DFT results

crystal & space group & theory & theoretical Eg^dir [eV] \\
\hline
magnesium mercury sulfide (Mg2HgS3) & Fdd2, No. 43 & r²SCAN+rVV10 & 2.19 \\